Q: What does r2SCAN give for an O atom (bonded to 4 Zn; 3.44 Å from the defect) at an O vacancy (charge 0; the missing O was bonded to 4 Zn; nearest metals Zn at 1.6 Å, Zn at 1.9 Å, Zn at 1.9 Å, Zn at 3.0 Å and In at 3.6 Å) in amorphous indium gallium zinc oxide with an atomic ratio of In:Ga:Zn = 1:1:4 (remark: such values missed their lab check; a learned potential made the glass)?
A: The oxygen-17 quadrupolar coupling C_Q is 2.23 MHz and the η$_Q$ is 0.50.